Simulation summary

At the PBEsol level, diffusion of the pair of substitutional Mg and a vacancy on Al sites along the Σ5 (310)[001] symmetric tilt grain boundary in L12 Al3Sc (remark: not checked against measurements) shows a segregation energy relative to the same defect in bulk Al₃Sc (negative = favourable) of -1.35 eV.